First-principles data

Compound & Space group & Case & Theory & Remark & Result \\
\hline
Cr$_{6}$Ga$_{3}$CN$_{2}$ & Cmcm, #63 & - & r2SCAN & - & maximum on-site magnetic moment 2.28 μB; μ$_{0M}$ 0.00 T; absolute spin polarisation at the Fermi level 0.00 %; ferromagnetic stabilization energy relative to the lowest competing magnetic order -140 meV per magnetic atom \\
In$_{2}$NbO$_{3}$ & P2$_{1}$, #4 & - & r2SCAN & - & average volume per atom 16.9 Å^3/atom \\
Sr$_{2}$TiSiO$_{6}$ & P2$_{1}$/m, #11 & no spin & r2SCAN & - & ΔE$_{f}$ -3.28 eV/atom \\
ZrW$_{2}$B$_{6}$ & R$\bar{3}$m, #166 & - & r2SCAN & with spin-orbit coupling & formation energy with respect to competing phases 46 meV per atom \\